crystal; symmetry; case; functional; remark; formation energy [eV]
tetragonal VRu4Si3; P4/mmm, No. 123; neutral point defect Ru(V), 32-atom supercell, elemental reference states; OFR2; doubtful: it includes the strain energy of another functional's geometry; 2.33
tetragonal YRuGa5; P4/mmm, No. 123; neutral point defect Ru(Y), 28-atom supercell, elemental reference states; DFT-r2SCAN; -; 4.48
monoclinic Ni2Al9; P2_1/c, No. 14; neutral point defect V(Ni), 44-atom simulation cell, Al-rich chemical potentials; DFT (LDA); doubtful: it includes the strain energy of another functional's geometry; 0.66
rhombohedral MgSc4Ir2Cu; R-3m, No. 166; neutral point defect Ir(Sc) (next to 1 Cu, 4 Ir, 3 Mg and 6 Sc), 32-atom supercell, elemental reference states; PET-OMAD-S (machine-learned potential); -; 0.66